Simulation summary

r²SCAN predicts that In$_8$Au$_2$Ir$_2$Ca$_3$Sr (space group Cm) has a calculated density of 8.409 g cm⁻³, an average nearest-neighbor distance of 2.835 Å, a lattice constant a of 8.928 Å, a cell parameter along the b axis of 15.75 Å, a lattice constant c of 5.801 Å and a lattice parameter β (conventional cell) of 112.7 °. r²SCAN predicts that the neutral Va$_\text{Rh}$ defect (next to 12 Rh) in InRh$_7$ (space group Fm$\bar{3}$m) (indium-rich, 32 atoms/cell) has a formation energy of 2.37 eV. MACE-MPA-0 (machine-learned potential) gives Ta2Pd (space group Fmmm) a volume per atom of 17.1 Å³ per atom. r²SCAN gives the (11$\bar{2}$0) Al$_3$NiCo$_2$ surface (space group P3m1) (8.1 Å thick) (remark: doubtful) an E$_{vac}$ − E$_F$ of 4.27 eV. r²SCAN predicts that Pt$_2$MgSi$_2$ (space group C2/m) has a shortest interatomic distance of 2.408 Å. r²SCAN gives the neutral F$_\text{i}$ defect in CdMg$_3$CsAs$_3$ (space group Pmm2) (periodic cell with 32 atoms) a calculated largest energy gap near the Fermi level of 1.609 eV and a calculated ε(lowest unoccupied) − ε(highest occupied) of 0.000 eV. GGA-PBEsol gives the (100) surface of TiTaMo4 (space group Cmmm) (8.9 Å film) a surface energy γ of 2.92 J/m2. GGA-PBEsol gives Zn$_3$Ca$_2$Ge (space group Pmc2$_1$) a density of states within about 0.4 eV of the Fermi energy of 0.378 states/eV per atom, a Hill shear modulus of 36.83 GPa, a Young's modulus (Voigt–Reuss–Hill average) of 90.76 GPa, a ν (Hill average) of 0.232, an isotropic aggregate V$_P$ of 4.665 km s⁻¹ and a v$_t$ (polycrystal) of 2.755 km s⁻¹. GGA-PBEsol gives Cu$_3$La$_3$Mg$_3$As$_5$P (space group P31m) a volume per atom of 21.5 Å³ per atom. r2SCAN+D4+SOC gives the neutral Va$_\text{Te}$ defect (site 2 of 2) in Zn$_5$S$_3$Te$_2$ (space group Cm) (30-atom supercell, referenced to the pure elements) (remark: doubtful: it includes the strain energy of another functional's geometry) a formation energy of 2.87 eV. LDA predicts that the (1 0 1) Sn$_3$Y$_5$ surface (space group I4/mcm) (10.8 Å thick) (remark: doubtful: it includes the strain energy of another functional's geometry) has a surface energy γ of 1.13 J/m2. HSE predicts that the La$_\text{Sc}$ defect (site 3 of 4) in Sc$_4$Y$_2$O$_9$ (space group Cm) (substitution level 1/8) has a lattice constant a of 13.61 Å, a cell parameter along the b axis of 3.415 Å, a lattice constant c of 8.379 Å, a mean distance between the dopant and its 6 nearest neighbours of 2.401 Å and a volume change per atom of 6.177 %. LDA predicts that NiFeZr$_4$As$_2$ (space group Pm) has a density of states within about 0.4 eV of the Fermi energy of 0.817 states/eV per atom. LDA gives I substituting for Se in In3Se (space group R-3m) (1 in 7) a density of states within about 0.4 eV of the Fermi energy of 0.412 states/eV per atom. r²SCAN gives Sn3Ge3Si (space group Cm) a lattice constant a of 14.11 Å, a cell parameter along the b axis of 4.260 Å, a lattice constant c of 12.82 Å and a lattice parameter β (conventional cell) of 95.98 °. GGA-PBEsol gives the Mn$_\text{V}$ defect (site 1 of 2) in Cr$_5$V$_3$ (space group Cmmm) (substitution level 1/12) a density of states within about 0.4 eV of the Fermi energy of 0.679 states/eV per atom.